Simulation summary

With SevenNet-0 (machine-learned potential), we obtain for the point defect Si_Sn (q = 0) in SnSi2C3 (P3m1, #156) (54-atom supercell, elemental reference states) an energy of formation of -2.84 eV.
Calculations on a neutral Ge vacancy (next to 3 Ge and 1 Si) in Ge5SiC2 (P3m1) (32-atom cell, from the pure elements) with MACE-MPA-0 (machine-learned potential) yield an energy of formation of -0.03 eV.
Calculations on a neutral Ti vacancy in SrTiO3 (Amm2) (30-atom cell, from the pure elements) with SevenNet-0 (machine-learned potential) yield an energy of formation of 14.29 eV.
Calculations on the point defect V_Ru (q = 0) (site 2 of 2) in Ru3OsB8 (Amm2, #38) (36-atom supercell, elemental reference states) with DFT-LDA yield an energy of formation of 3.95 eV.
With rSCAN, we obtain for the point defect V_S (q = 0) (site 2 of 3) in ordered K1.5Na1.5BS3 (P-1, #2) (28-atom supercell, elemental reference states) (remark: doubtful: it includes the strain energy of another functional's geometry) an energy of formation of 4.10 eV.
With DFT (PBEsol), we obtain for the point defect W_Se (q = 0) (next to 3 Mo) in ordered W0.5Mo0.5SeTe (P3m1, #156) (24-atom supercell, elemental reference states) (remark: doubtful: it includes the strain energy of another functional's geometry) an energy of formation of 5.32 eV.
Calculations on a neutral Cu vacancy in L11 NiCu (R-3m) (32-atom cell, Cu-rich) with PET-OMat-S (machine-learned potential) yield an energy of formation of 1.36 eV.
With DFT-LDA, we obtain for the point defect S_i (q = 0) in B1 lead sulfide (32-site supercell, μ_Pb at the Pb-rich limit) (remark: doubtful: it includes the strain energy of another functional's geometry) an energy of formation of 2.35 eV.
With optB88-vdW, we obtain for the point defect Ge_Sn (q = 0) in ordered Sn0.5Ge0.5O2 (Cmmm, #65) (24-atom supercell, elemental reference states) (remark: doubtful: it includes the strain energy of another functional's geometry) an energy of formation of 0.05 eV.
With DFT (PBEsol), we obtain for the point defect Al_i (q = 0) in ordered AlP0.75Sb0.25 (Cm, #8) (32-atom supercell, elemental reference states) an energy of formation of 2.59 eV.
Calculations on the point defect V_Sn (q = 0) in ordered Sn0.5Si0.5O2 (Cmmm, #65) (biaxial ε_∥ = +2% on (001) ≡ {001}_tet, 24 atoms/cell, μ_i from the pure elements) with DFT-LDA (remark: doubtful: it includes the strain energy of another functional's geometry) yield an energy of formation of 9.27 eV.
Calculations on the point defect Si_i (q = 0) in RhLaSi3 (I4mm, #107) (25-atom supercell, elemental reference states) with PET-OMAD-S (machine-learned potential) yield an energy of formation of 2.00 eV.